Computed values

ordered In0.5Ga0.5As, (110) film, thickness ~8 Å, P replacing the outermost As atoms by MS0 → electron affinity 3.93 eV
Nb3FeCu [Fmmm] by SevenNet-l3i5 (machine-learned potential) → formation energy 0.08 eV per atom
(101)-oriented PdRhLa4 surface [P4/mcc, #124], 7.1 Å thick by HSE06 → work function 2.76 eV
Sr6Al3GaAs8 [P1] by HSE06 → density 4.360 g/cm³, mean distance to the nearest neighbour 2.680 Å, lattice constant a 6.834 Å, lattice constant b 8.568 Å, lattice constant c 8.573 Å, mean distance from Ga to its 4 nearest neighbours 2.513 Å
SnRu2Zr [P4/mmm, #123] by r2SCAN → lattice constant a 4.479 Å, lattice constant c 3.319 Å
Al3MoNb12 [Pmmm, #47] by r2SCAN → density of states within about 0.4 eV of the Fermi level 0.944 states/eV per atom
ordered In0.8Ga0.2As0.2Sb0.8 [Imm2, #44] by r2SCAN → formation energy -0.25 eV per atom
Pt4Co, (10-11) film, ~7 Å slab cut parallel to {733} of the cubic parent structure, with Pd occupying the outermost Pt sites by HSE06 → theoretical band gap 0.00 eV
(110)-oriented BiIrSc surface [F-43m, #216], 6.8 Å thick by r2SCAN → work function 3.95 eV
Sn2AlAg21 [Immm, #71] by PBEsol → formation energy -0.03 eV per atom
(001)-oriented HgCs2F4 surface [I4/mmm, #139], 21.4 Å thick by r2SCAN → ionization potential 5.23 eV
1T-titanium disulfide, substitutional lanthanum impurity at the titanium site (LaTi), 1/9 substitution by LDA (remark: doubtful: it includes the strain energy of another functional's geometry) → substitution energy 0.71 eV
(010)-oriented Ga2Rh4La3 surface [C2/m, #12], 8.4 Å thick by SOGGA → work function 3.22 eV
CuGePSe [R3m], Sb substituting for Se, 1 in 13 by PBEsol → substitution energy 1.41 eV
Cs2SnBr4I2 [I4/mmm] by rSCAN → mean electron effective mass 0.41 electron masses
CrRb3H6 [Fm-3m, #225], substitutional strontium impurity at the rubidium site (SrRb) (12-fold site), 1/12 substitution by r2SCAN (remark: doubtful: the moment doesn't fit the electron count, so bands are partly filled on this k-mesh) → net spin moment of the cell 11.75 μB, largest spin moment on one atom 2.332 μB
Ir2HfSc [P4/mmm, #123], substitutional tantalum impurity at the scandium site (TaSc), 1/8 substitution by HSE06 → substitution energy 1.86 eV
WTa3Se8 [Cm, #8] by HSE06+D3(BJ) → theoretical band gap 0.00 eV
Ti5CuNi2 [I4/mmm] by mBEEF (remark: doubtful: the average over energy may be far from the value at the Fermi level itself, and can even change the other way) → density of states within about 0.4 eV of the Fermi level 1.453 states/eV per atom
Al2ScYN4 [R3m, #160] by PBEsol → shear modulus (Hill average) 134.9 GPa, Young's modulus (Hill average) 333.8 GPa, elastic constant C11 394.4 GPa, elastic constant C12 133.8 GPa, elastic constant C13 93.22 GPa
MgCa4 [I4/m, #87], neutral calcium monovacancy (VCa), Ca-rich case, periodic cell with 25 atoms by PET-OMat-S (machine-learned potential) → formation energy 0.81 eV
(11-20)-oriented WNb2CN2 surface [P-6m2, #187], 7.3 Å thick by r²SCAN+SOC → work function 4.31 eV
ordered Sn0.4375Si0.5625 [Cm, #8], neutral tin monovacancy (VSn) (site 5 of 7), 48-site supercell by PBEsol (remark: doubtful: the moment doesn't fit the electron count, so bands are partly filled on this k-mesh) → net spin moment of the cell 0.500 μB, largest spin moment on one atom 0.051 μB
(11-20)-oriented InNbHfC surface [P-3m1, #164], 8.1 Å thick by HSE06 → density of states within about 0.2 eV of the Fermi level 0.498 states/eV per atom